Simulation summary

| crystal | space group | method | alloy formation enthalpy from the P4/nmm parent compounds Pb2OPo and Ca2OPo [meV atom⁻¹] |
|---|---|---|---|
| CaPbOPo | P4/nmm | DFT-r2SCAN | 130.6 |